DFT results

formula & space group & theory & result \\
\hline
Pd5ZnAl6 & P2/m & DFT (r2SCAN) & ε_2^inter(0.5 eV) 60; ε_2^inter(0.75 eV) 27; ε_2^inter(1 eV) 13; ε_2^inter(1.25 eV) 7.7; ε_2^inter(1.5 eV) 5.6; ε_2^inter(2 eV) 11 \\
Y6P5F & C2/m & DFT (r2SCAN) & ε_2^inter(0.5 eV) 17; ε_2^inter(0.75 eV) 7.1; ε_2^inter(1 eV) 4.0; ε_2^inter(1.25 eV) 2.5; ε_2^inter(1.5 eV) 1.9; ε_2^inter(2 eV) 3.2 \\
YAg2 & I4/mmm & DFT (r2SCAN) & ε_2^inter(0.5 eV) 9.6; ε_2^inter(0.75 eV) 9.8; ε_2^inter(1 eV) 13; ε_2^inter(1.25 eV) 18; ε_2^inter(1.5 eV) 18; ε_2^inter(2 eV) 17 \\
WC-type NbN & P-6m2 & DFT (r2SCAN) & ε_2^inter(3 eV) 18; ε_2^inter(5 eV) 9.9 \\
Ca3InGa2 & P4/mmm & DFT (r2SCAN) & ε_2^inter(0.5 eV) 12; ε_2^inter(0.75 eV) 11; ε_2^inter(1 eV) 15; ε_2^inter(1.25 eV) 17; ε_2^inter(1.5 eV) 19; ε_2^inter(2 eV) 11 \\
BaRhP & Cmce & DFT (r2SCAN) & ε_2^inter(0.5 eV) 33; ε_2^inter(0.75 eV) 14; ε_2^inter(1 eV) 9.6; ε_2^inter(1.25 eV) 13; ε_2^inter(1.5 eV) 22; ε_2^inter(2 eV) 7.6 \\
Ba2Ag5Ga4 & C2/m & DFT (r2SCAN) & ε_2^inter(0.5 eV) 54; ε_2^inter(0.75 eV) 45; ε_2^inter(1 eV) 31; ε_2^inter(1.25 eV) 23; ε_2^inter(1.5 eV) 21; ε_2^inter(2 eV) 18 \\
Sr2MgPd4Zn3 & P-4m2 & DFT (r2SCAN) & ε_2^inter(3 eV) 7.3; ε_2^inter(5 eV) 3.5 \\
SrNiRuP2 & I-4m2 & DFT (r2SCAN) & ε_2^inter(0.5 eV) 38; ε_2^inter(0.75 eV) 30; ε_2^inter(1 eV) 18; ε_2^inter(1.25 eV) 17; ε_2^inter(1.5 eV) 13; ε_2^inter(2 eV) 12 \\
CoNiCuSi & F-43m & DFT (r2SCAN) & ε_2^inter(0.5 eV) 32; ε_2^inter(0.75 eV) 23; ε_2^inter(1 eV) 28; ε_2^inter(1.25 eV) 32; ε_2^inter(1.5 eV) 28; ε_2^inter(2 eV) 14 \\
antiperovskite Y3AlC & - & DFT (r2SCAN) & ε_2^inter(3 eV) 13; ε_2^inter(5 eV) 5.5 \\
CsCu4S3 & P4/mmm & DFT (r2SCAN) & ε_2^inter(0.5 eV) 1.4; ε_2^inter(0.75 eV) 2.2; ε_2^inter(1 eV) 3.2; ε_2^inter(1.25 eV) 3.6; ε_2^inter(1.5 eV) 5.2; ε_2^inter(2 eV) 0.62 \\
Sc3As2Te & I4/mmm & DFT (r2SCAN) & ε_2^inter(0.5 eV) 3.0; ε_2^inter(0.75 eV) 2.0; ε_2^inter(1 eV) 3.1; ε_2^inter(1.25 eV) 6.0; ε_2^inter(1.5 eV) 7.3; ε_2^inter(2 eV) 8.7 \\
Y2Ir2In & Immm & DFT (r2SCAN) & ε_2^inter(3 eV) 17; ε_2^inter(5 eV) 6.7 \\
SrRu2Ga2C & P4/mmm & DFT (r2SCAN) & ε_2^inter(0.5 eV) 11; ε_2^inter(0.75 eV) 28; ε_2^inter(1 eV) 36; ε_2^inter(1.25 eV) 32; ε_2^inter(1.5 eV) 22; ε_2^inter(2 eV) 17 \\
Zr4BTe4 & C2/m & DFT (r2SCAN) & ε_2^inter(3 eV) 11; ε_2^inter(5 eV) 10 \\
NbCoIr & P6_3/mmc & DFT (r2SCAN) & ε_2^inter(3 eV) 37; ε_2^inter(5 eV) 12 \\
Ta2Te & C2/m & DFT (r2SCAN) & ε_2^inter(0.5 eV) 69; ε_2^inter(0.75 eV) 47; ε_2^inter(1 eV) 36; ε_2^inter(1.25 eV) 31; ε_2^inter(1.5 eV) 26; ε_2^inter(2 eV) 20 \\
Hf4Ni2S & C2/m & DFT (r2SCAN) & ε_2^inter(3 eV) 13; ε_2^inter(5 eV) 9.4 \\
InSn2Te3 & Immm & r2SCAN+rVV10 & ε_2^inter(3 eV) 18; ε_2^inter(5 eV) 3.1 \\
SrYbZn2O2S2 & P3m1 & DFT (r2SCAN) & ε_2^inter(3 eV) 0.80; ε_2^inter(5 eV) 2.6 \\
Sr2PtGa4Ge3 & P-4m2 & DFT (r2SCAN) & ε_2^inter(0.5 eV) 72; ε_2^inter(0.75 eV) 35; ε_2^inter(1 eV) 27; ε_2^inter(1.25 eV) 29; ε_2^inter(1.5 eV) 24; ε_2^inter(2 eV) 25 \\
Pd9Ag2Sn & P4/mmm & DFT (r2SCAN) & ε_2^inter(3 eV) 9.5; ε_2^inter(5 eV) 5.3 \\
VCoAl2 & P4/mmm & DFT (r2SCAN) & ε_2^inter(0.5 eV) 60; ε_2^inter(0.75 eV) 43; ε_2^inter(1 eV) 35; ε_2^inter(1.25 eV) 28; ε_2^inter(1.5 eV) 23; ε_2^inter(2 eV) 17 \\
Au3InSn & Pmmn & DFT (r2SCAN) & ε_2^inter(0.5 eV) 118; ε_2^inter(0.75 eV) 83; ε_2^inter(1 eV) 54; ε_2^inter(1.25 eV) 37; ε_2^inter(1.5 eV) 27; ε_2^inter(2 eV) 17 \\
La4BiNSe2 & Cmcm & r2SCAN+rVV10 & ε_2^inter(3 eV) 8.3; ε_2^inter(5 eV) 6.7 \\
Sc6Ni5Zn & Cmmm & DFT (r2SCAN) & ε_2^inter(3 eV) 12; ε_2^inter(5 eV) 9.0 \\
Y6SbAs2P3 & C2/m & DFT (r2SCAN) & ε_2^inter(3 eV) 8.6; ε_2^inter(5 eV) 8.8 \\
Mn2MoGa & P4/mmm & DFT (r2SCAN) & ε_2^inter(0.5 eV) 40; ε_2^inter(0.75 eV) 26; ε_2^inter(1 eV) 28; ε_2^inter(1.25 eV) 25; ε_2^inter(1.5 eV) 20; ε_2^inter(2 eV) 18 \\
MgRuGa & Pmmm & DFT (r2SCAN) & ε_2^inter(0.5 eV) 25; ε_2^inter(0.75 eV) 22; ε_2^inter(1 eV) 16; ε_2^inter(1.25 eV) 10; ε_2^inter(1.5 eV) 13; ε_2^inter(2 eV) 8.4 \\
Hf5Zr2N2 & C2/m & DFT (r2SCAN) & ε_2^inter(3 eV) 12; ε_2^inter(5 eV) 7.2 \\
BaSrCuTe3 & Cmcm & r2SCAN+rVV10 & ε_2^inter(0.5 eV) 18; ε_2^inter(0.75 eV) 16; ε_2^inter(1 eV) 9.6; ε_2^inter(1.25 eV) 2.6; ε_2^inter(1.5 eV) 1.3; ε_2^inter(2 eV) 0.51 \\